| compound | symmetry | case | functional | remark | result |
|---|---|---|---|---|---|
| BaIn2HfO6 | P4/mmm | - | GGA-PBE | - | reciprocal of the direction-averaged inverse hole effective mass 0.694 m0 |
| MgS2 | R-3m | strained +4.5% in shear between [0001] and [1-100] | GW (G₀W₀@PBE) | - | calculated lowest direct bandgap 2.459 eV |
| HfWTi2O8 | Pmm2 | +1.5% (001) biaxial strain | GGA-PBEsol | - | volume 17.4 Å³/atom |
| Hg2PbSnS4 | Cmmm | - | r²SCAN | - | a 8.049 Å; b 11.37 Å; c-axis lattice parameter 4.027 Å; mass per unit volume 7.710 g/cm³; average nearest-neighbor distance 2.816 Å |
| SbNbBi2Br2 | P-6m2 | - | PBE+D3(BJ) | - | density of electronic states g(E) within roughly 0.2 eV on either side of the Fermi level 0.501 states/eV per atom |
| PrNi2B2C | I4/mmm | - | GGA-PBE | - | magnetic moment 0.34 Bohr magnetons per atom |
| CuSnF6 | R-3 | - | WC | doubtful: a missing or small moment may come from starting with too little spin, or none | magnetic moment 0.00 Bohr magnetons per atom |
| ordered W0.25Mo0.75N | C2/m | strained +6.75% in shear between [100] and [010] | r²SCAN | - | average nearest-neighbor distance 2.116 Å; minimum distance from Mo to its nearest neighbors 2.116 Å; longest Mo bond length in the first coordination shell 2.275 Å |